## LaAsTe (space group Pnma, #62), (102) face, half a plane of As termination above Te, from the bulk band edges
r2SCAN+rVV10 results
electron affinity: 4.44 eV

## Cu4SrS3 (space group Cmcm, #63), (010) face, Sr termination above 2 S
r²SCAN results
outer atoms move out from slab middle (Sr): -1.08 Å

## AlBiBa2S5 (space group Pnma, #62), (010) face, Ba termination above S
r2SCAN+rVV10 results
outer atoms move out from slab middle (Ba): -0.36 Å

## sulvanite-type copper tantalum sulfide, titanium-on-tantalum substitution
r2SCAN with HSE06 band edges results
remark: further charges may be stable
unpaired electrons (charge +1): 2
unpaired electrons (charge -1): 0.00

## Zn5Dy (space group P6/mmm, #191), (10-10) face, half a plane of Zn termination above 2 Zn and, on the other side, half a plane of Zn termination above DyZn
r²SCAN results
mean surface energy: 1.40 J/m²
mean tensile surface stress averaged over directions: 1.0 N/m

## SbAsTeSe2 (space group R3m, #160), cobalt-on-arsenic substitution
r2SCAN+rVV10 with HSE06 band edges results
transition level above valence band (0/-1): 0.18 eV
transition level below conduction band (0/-1): 0.30 eV

## AlGa7Sb8 (space group F-43m, #216), vacancy on the gallium sublattice, 4a (0, 0, 0)
r2SCAN+rVV10 with HSE06 band edges results
transition level above valence band (0/-1): 0.02 eV
transition level below conduction band (0/-1): 0.91 eV
transition level above valence band (-1/-3): 0.55 eV
transition level below conduction band (-1/-3): 0.38 eV

## GaSr3N3 (space group P63/m, #176), (0001) face, GaSr3N3 termination above GaSr3N3, from the bulk band edges
HSE06 results
electron affinity: 2.55 eV